Simulation summary

r2SCAN+rVV10 with HSE06 band edges run on tetragonal Cu₂ZnGeS₄ (110) with a hexagonal TaSi₂ (101̄0) overlayer (remark: this method failed a lab check: a barrier's change between two metals on one substrate) finished: electron barrier = 0.40 eV, hole barrier = 1.26 eV
r2SCAN with HSE06 band edges run on WSi₂ on a GaAs (001) substrate (remark: this method failed a lab check: a barrier's change between two contacts on one III–V crystal; this method failed a lab check: a barrier's change between two nitrides or other such compounds on Si or Ge) finished: electron barrier = 0.64 eV, hole barrier = 0.59 eV [experimental value: WSi2 on GaAs: Schottky barrier for electrons = 0.7 eV (sputtered WSi2 under Ti-Pt-Au, ideality factor 1.4)]